Simulation summary

Q: What does r²SCAN give for BeSnPb3Te5 (space group R3m)?
A: The computed E_gap is 0.0 eV.

Task: estimate the HSE result for Mg2Zn4Se5Te (space group Cm) (-1% biaxial strain in the (100) plane).
Answer: computed E_gap 2.0 eV

Task: estimate the GGA-PBEsol result for Cs2InBr5 (space group P4/mmm).
Answer: volume 40 Å^3/atom

Q: What does HSE12s give for Ni3Co3Ru2Ta2Ti2 (space group P1)?
A: The computed E_gap is 0.0 eV.

Q: What does PBEsol+SOC give for CrAsSiO (space group Pmmn) (up-up-down-down magnetic structure)?
A: The magnetic moment is 0.0 μB/atom.

Q: What does rev-vdW-DF2 give for Al8Nb (space group I4/mmm)?
A: The density of states N(E) averaged over approximately EF ± 0.2 eV is 0.599 states/eV per atom.

Q: What does r²SCAN give for Al3NiCo (space group Imm2) (+0.5% (100) biaxial strain)?
A: The density of states N(E) averaged over approximately EF ± 0.2 eV is 0.587 states/eV per atom, the E(ε) − E(0) is 0.516 meV/atom and the mean in-plane stress σ∥ (positive = tensile) is 1.416 GPa.

Task: estimate the r²SCAN-L result for MnGeBr4 (space group C2/m) (lattice parameters set to MnGeCl4 values).
Answer: computed E_gap 1.7 eV

Task: estimate the GGA-PBEsol result for Al4B3As7 (space group R3m).
Answer: computed minimum direct energy gap 0.443 eV

Q: What does PET-OMAD-S (machine-learned potential) give for Hg2Sn5Se3Te4 (space group Imm2) (remark: without LO-TO splitting)?
A: The highest optical phonon frequency at Γ is 133 cm-1.

Q: What does BLYP give for NiCo2Fe (space group I4/mmm) (lattice parameters set to FePt2Ni values)?
A: The magnetic moment is 1.8 μB/atom.

Task: estimate the GGA-PBEsol result for Ga7As4Sb3 (space group R3).
Answer: GH 36.98 GPa, Hill Young's modulus EH 92.17 GPa, elastic constant C11 115.8 GPa, elastic constant C12 36.31 GPa and elastic constant C13 29.35 GPa